Compound	Case	Functional	Remark	Result
clean RuAl(110)	Cl atom (bonded to Al and 2 Ru of the surface; one of 2 alike) of reacted SOCl2 (split into OS (on Al and Ru) and 2 × Cl (on Al and Ru)), coverage 1.00 per nm²	RPBE ΔSCF on r²SCAN+rVV10 geometries	not checked against measurements; other products may be lower	Cl 2p3/2 CLS vs. S-bonded Cl in gas-phase SOCl2 (WF of the adsorbate-free surface added) -2.86 eV
α-cristobalite SiO2(101), θ(F) = 4.9 nm⁻²	reaction Si* + F* + HI(g) → SiI* + HF(g) at a top Si atom (originally bonded to 3 O and 1 F), 1.63 nm² cell	rev-vdW-DF2//r²SCAN+rVV10	not checked against measurements	ligand-uptake reaction energy 0.68 eV